* AlMg5Sb6Sr3 in C2/m, near configuration: DFT-PBEsol closest separation of the Al atom pair 3.471 Å
* Hf5AlN8 in Pm, close pair: DFT-PBEsol closest separation of the Al atom pair 3.672 Å